First-principles data

r2SCAN run on RuNi4(001) surface (#71), d_slab = 12.4 Å finished: work function = 4.19 eV
r2SCAN run on TiNbMo14 (#65), neutral Mo vacancy (site 6 of 6), 32-atom supercell finished: density of states within about 0.4 eV of the Fermi level = 0.605 states/eV per atom
PBEsol run on HfNiAl5 (#123) finished: computed band gap = 0.00 eV
r2SCAN run on LaRuSi2 (#11) finished: density of states within about 0.2 eV of the Fermi level = 0.387 states/eV per atom
HSE06 run on Ta3W4Mo2 (P-3m1), (0001) surface, 16.5 Å film finished: computed band gap = 0.00 eV
HSE06 run on Nb5TiC6(010) surface (#12), d_slab = 14.1 Å finished: computed band gap = 0.00 eV
PBEsol run on HfMnIrRh (#216) finished: lowest optical phonon at the zone centre (negative if imaginary) = 153.0 cm⁻¹
LDA run on Co4NiAl5(110) surface (#123), d_slab = 6.0 Å (remark: doubtful: it includes the strain energy of another functional's geometry) finished: surface energy = 2.45 J/m2
HSE06 run on InAlPSb (#25), neutral P antisite on the In site (site 2 of 3), 24-atom supercell finished: computed widest gap near the Fermi level = 0.304 eV, computed gap between filled and empty levels = 0.304 eV, net spin moment of the cell = 0.000 μB, largest spin moment on one atom = 0.000 μB
HSE06 run on V5RhPt4 (P4/mmm), Zn substituting for Pt (site 1 of 2), 12.5% Zn finished: density of states within about 0.4 eV of the Fermi level = 0.608 states/eV per atom
PBEsol run on Mn4SnO8 (#12) (remark: not the ground state) finished: computed gap between filled and empty levels = 0.174 eV
HSE06 run on VSn2 (#181) finished: net magnetic moment = 0.34 μB/atom